crystal & space group & system & method & result \\
\hline
LuCuO$_3$ & No. 167 & in the unit cell of LaCuO$_3$ & PBEsol+DMFT & largest local d moment surviving at long times in the paramagnet 0.155 Bohr magnetons; largest instantaneous d-shell magnetic moment 0.951 Bohr magnetons; quasiparticle mass enhancement 1.391 \\
SnZrVTe$_6$ & No. 8 & - & PBEsol+DMFT & largest local d moment surviving at long times in the paramagnet 1.509 Bohr magnetons; largest instantaneous d-shell magnetic moment 2.307 Bohr magnetons; quasiparticle mass enhancement 1.849 \\
Pd$_2$NiSi$_4$ & No. 12 & under uniaxial strain of +1.6% in the [100] direction & PBEsol+DMFT & largest local d moment surviving at long times in the paramagnet 0.048 Bohr magnetons; largest instantaneous d-shell magnetic moment 0.972 Bohr magnetons; quasiparticle mass enhancement 1.040 \\
CaNiO$_2$ & No. 123 & - & PBEsol+DMFT & largest local d moment surviving at long times in the paramagnet 1.765 Bohr magnetons; largest instantaneous d-shell magnetic moment 1.837 Bohr magnetons \\